r2SCAN+rVV10 predicts that La2Ga2Te in R-3m has an incompressibility of 64 GPa.